Crystal	Symmetry	Method	Result
Fe4Ti2O9	Cc	HSE06	computed VBM–CBM gap 1.1 eV
ordered CdTe₀.₈Se₀.₂	I-4	r2SCAN+rVV10	shear modulus G 14 GPa; elastic modulus 37 GPa
C15 YCo₂	-	r2SCAN	density 7.44 g cm⁻³; energy above the lowest-energy combination of other phases 51 meV atom⁻¹; E_coh 4.61 eV atom⁻¹; Fermi-level density of states 1.05 per eV per atom
AgZnInTe3	Cm	HSE06	computed smallest direct gap 0.97 eV